We ran r²SCAN on a Pb-on-Al substitution in tetragonal indium aluminum phosphide (InAlP2) [P-4m2] and found that its shortest Pb–P bond length, q = -1 is 2.74 Å and its Pb dopant offset from the lattice site at q = -1 is 0.24 Å.